First-principles data

Compound	Symmetry	Theory	ε′(633 nm)	ε2 at 633 nm
ScHfNiPt	F-43m	DFT-r2SCAN	-0.27	8.9
TiNbMoRh	P4mm	DFT-r2SCAN	-8.1	43
PtZn3	Pmmn	DFT-r2SCAN	-14	13
ScMg2Rh	P4mm	DFT-r2SCAN	-4.0	14
ordered W0.5Mo0.5Ge2	P4/mmm	DFT-r2SCAN	34	32
Sc4MgAgIn2	R-3m	DFT-r2SCAN	-1.7	18
Sc2Pt4SnSi	Amm2	DFT-r2SCAN	7.6	20
Ta2MnCoIr2Zn2	P-4m2	DFT-r2SCAN	12	18
RuIrPdPt	P4mm	DFT-r2SCAN	-33	31
YRhSn3	I4mm	DFT-r2SCAN	0.47	25
TeSeF	P-1	r2SCAN+rVV10	5.9	7.1
CaLaIn6	P4/mmm	DFT-r2SCAN	-23	20
Y2Ag3Si	Fmmm	DFT-r2SCAN	-6.8	11
Pd7BiSb2	I4/mmm	DFT-r2SCAN	-5.4	15
Ba2Cd3In	Cm	DFT-r2SCAN	-5.8	17
Nb4MoRu	P4/mmm	DFT-r2SCAN	-0.85	34
MnFe4Al3	P4/mmm	DFT-r2SCAN	1.6	24
Nb4Ir5Zn	P4/mmm	DFT-r2SCAN	13	24
Dy2NiAs2	P63/mmc	DFT-r2SCAN	8.0	9.8
YIrSb	Pnma	DFT-r2SCAN	2.1	12
Ti5Si3O	P63/mcm	DFT-r2SCAN	3.1	21
Rb2CuTe2	C2/m	r2SCAN+rVV10	2.1	0.26
Ba3Ga2SnSi	Imm2	DFT-r2SCAN	8.6	14
TiTaNbW	F-43m	DFT-r2SCAN	-0.05	15
ordered CaSn0.5Ge0.5	P21/m	DFT-r2SCAN	17	10
Sr2CuZn7	P-4m2	DFT-r2SCAN	-15	13
Th2OsPt3Si4	P-4m2	DFT-r2SCAN	13	22
MgPd3H	Pm-3m	DFT-r2SCAN	0.54	21
Hf3Ni7As4	C2/m	DFT-r2SCAN	4.4	21
La2Cu2Zn15	R-3m	DFT-r2SCAN	-5.6	26
Au2GeTe	R-3m	DFT-r2SCAN	-21	18
YAu8Zn2	C2/m	DFT-r2SCAN	-17	23